DFT results

r²SCAN+rVV10, at 0 K, by one route predicts that β-PbO (space group #57) has a spontaneous electric polarisation (P_s) of 0.0 μC cm⁻².
r²SCAN, at 0 K, by one route gives DyCuW2O8 (space group #2) a spontaneous electric polarisation (P_s) of 0.0 μC cm⁻².
r²SCAN+rVV10, at 0 K, by one route gives KOH·H2O (space group #8) a spontaneous electric polarisation (P_s) of 31.5 μC cm⁻².
r²SCAN+rVV10, at 0 K, by one route predicts that PbBi2Se4 (space group R-3m) has a spontaneous electric polarisation (P_s) of 0.0 μC cm⁻².
r²SCAN, at 0 K, by one route predicts that CsPbF3 (space group R3c) has a spontaneous electric polarisation (P_s) of 2.3 μC cm⁻².
r²SCAN, at 0 K, by one route gives NaTiO(AsO4) (space group Pna21) a spontaneous electric polarisation (P_s) of 25.9 μC cm⁻².
r²SCAN, at 0 K, by one route predicts that NaTi2SbO6 (space group R3) has a spontaneous electric polarisation (P_s) of 101.8 μC cm⁻².
r²SCAN+rVV10, at 0 K, by one route gives NbO2Br (space group #40) a spontaneous electric polarisation (P_s) of 35.4 μC cm⁻².
r²SCAN+rVV10, at 0 K, by one route gives PI3 (space group R3) a spontaneous electric polarisation (P_s) of 51.7 μC cm⁻².
r²SCAN+U, at 0 K, by one route gives Tl3FeF6 (space group #225) a spontaneous electric polarisation (P_s) of 0.0 μC cm⁻².
PBEsol, at 0 K, by one route predicts that KNaSn2O3 (space group #1) has a spontaneous electric polarisation (P_s) of 8.9 μC cm⁻².
rev-vdW-DF2, at 0 K, by one route predicts that Ca2SnGe3Te6 (space group #6) has a spontaneous electric polarisation (P_s) of 33.3 μC cm⁻².